LDA predicts that the Ni-Co-In-Bi compound Ni₃CoInBi [P6̄m2] has a DOS near E_F (about ±0.2 eV) of 0.758 states/eV per atom.
AM05 predicts that Ru3MoN2 [P3m1] has a DOS near E_F (about ±0.2 eV) of 0.758 states/eV per atom.
PBEsol gives CSi3 [P-4m2] a DOS near E_F (about ±0.2 eV) of 0.089 states/eV per atom.
HSE06 gives scandium indium oxide (Sc₃InO) [Pm3̄m] (ε_[111] = +0.5%, uniaxial) a DOS near E_F (about ±0.2 eV) of 0.501 states/eV per atom.
rVV10 predicts that nickel gallium selenide (Ni₅GaSe₂) [I4/mmm] (-1% isotropic strain within the (001) plane) has a DOS near E_F (about ±0.2 eV) of 0.552 states/eV per atom, an elastic strain energy of 1.425 meV atom⁻¹ and a ⟨σ_∥⟩ (tension positive) of -1.693 GPa.
r²SCAN+D3(BJ) gives Mo₂ReS₄Se₂ [Cm] (+0.75% isotropic strain within the (001) plane) (remark: doubtful: the average over energy may be far from the value at the Fermi level itself, and can even change the other way) a DOS near E_F (about ±0.2 eV) of 0.550 states/eV per atom.
LDA predicts that rhodium cobalt carbide (RhCo₃C) [Pm3̄m] (lattice fixed to that of RhCo₃N) has a DOS near E_F (about ±0.2 eV) of 1.621 states/eV per atom, a spin polarisation in the vicinity of the Fermi level of -29.99 % and a largest local magnetic moment (spin contribution) of 1.171 Bohr magnetons.
optB88-vdW gives the Al-Sn compound Al₅Sn₃ [P4/mmm] a DOS near E_F (about ±0.2 eV) of 0.482 states/eV per atom.
PBEsol gives the U-Rh-In compound URhIn [P6̄2m] a DOS near E_F (about ±0.2 eV) of 1.988 states/eV per atom, a spin polarisation in the vicinity of the Fermi level of 57.83 % and a largest local magnetic moment (spin contribution) of 1.710 Bohr magnetons.
LDA predicts that the Re-Pt compound Re₃Pt [Pm3̄m] (lattice fixed to that of Mn₃Pt) has a DOS near E_F (about ±0.2 eV) of 0.702 states/eV per atom and a mean Fermi velocity ⟨v_F⟩ of 6.265 10⁵ m/s.
LDA predicts that L12 TaCo3 [Pm-3m] has a DOS near E_F (about ±0.2 eV) of 0.995 states/eV per atom and a mean Fermi velocity ⟨v_F⟩ of 2.633 10⁵ m/s.
AM05 gives barium scandium bismuth nitride (Ba₂ScBiN₆) [P4/mmm] (ε_[110] = +2.4%, uniaxial) a DOS near E_F (about ±0.2 eV) of 1.072 states/eV per atom.
OFR2 predicts that tungsten manganese aluminum boride (WMn₂AlB₄) [Pmmm] (lattice fixed to that of CrMn₂AlB₄) has a DOS near E_F (about ±0.2 eV) of 0.439 states/eV per atom, a spin polarisation in the vicinity of the Fermi level of 44.23 % and a largest local magnetic moment (spin contribution) of 0.986 Bohr magnetons.
r²SCAN predicts that the Mn-Ni compound Mn₅Ni [P4/mmm] (remark: doubtful) has a DOS near E_F (about ±0.2 eV) of 0.940 states/eV per atom, a spin polarisation in the vicinity of the Fermi level of -4.50 % and a largest local magnetic moment (spin contribution) of 2.537 Bohr magnetons.
PBEsol gives platinum indium tin oxide (PtIn₂SnO₆) [R3] a DOS near E_F (about ±0.2 eV) of 0.180 states/eV per atom.
revTPSS predicts that Hf₄ZrBN₄ [I4/m] has a DOS near E_F (about ±0.2 eV) of 0.248 states/eV per atom.